Calculated properties

With HISS, we obtain for Be on Al's site next to a vacancy of N in wurtzite AlN (P63mc) (net spin 0 μB at charge 0 and 1 μB at charge -1) (remark: this method missed its lab check) a transition level above valence band (0/-1) of 5.69 eV and a transition level below conduction band (0/-1) of 0.93 eV. With CCSD(T)//ωB97X-D3(BJ), we obtain for the gas-phase ion-pair formation e⁻ + AsH(NMe2) → AsH⁻ + NMe2⁺ (rearranged) + e⁻ (remark: not checked against measurements) a thermochemical threshold energy at 0 K of 7.04 eV.